Computed values

wurtzite AlN (space group P63mc), Hf on Al's site next to Mg on Al's site, charge +1, spin 1/2, about Cs symmetry, nucleus: Al with 4 N at 1.89 to 1.90 Å, 2.85 Å from the atom with the most spin by HSE06 hybrid DFT (remark: the isotropic part lacks core polarization) → principal ²⁷Al hyperfine value (smallest in size) 8.76 MHz, principal ²⁷Al hyperfine value (middle in size) 8.76 MHz, principal ²⁷Al hyperfine value (largest in size) 10.1 MHz